With HSE06 ΔSCF on r²SCAN+rVV10 geometries, we obtain for a Ta atom (bonded to 5 Cl, and to O of the surface) of intact adsorbed TaCl5 on a-InGaZnO₄ (6.9 OH/nm²) (coverage = 0.86/nm2) (remark: its lab check passed, but had no case like this; one small patch, and a learned potential made the glass; the surface is metastable, as it has a lower form; its calibration, in a metal, may not carry over; at best metastable, as a reacted form is lower; a bond of the surface opens; less sure, as electrons probably drifted into a level that the hole pulls down; less sure for a transition metal in a compound) a Ta 4f7/2 core-level binding energy (CLBE, from the surface's pre-adsorption vacuum level, aligned to one measured peak) of 31.44 eV.